Task: estimate the transition-state theory on r²SCAN+rVV10 result for butanal adsorbed on a-Al₂O₃ (7.2 OH/nm²) (1.11 nm² supercell, gas pressure 10 Pa) (remark: not checked against measurements; includes a surface proton's move; one patch of a glass that a learned potential made; the slab has a lower form).
Answer: log₁₀ of the equilibrium fractional surface coverage of the undissociated molecule at 250 °C, reactions excluded -3.2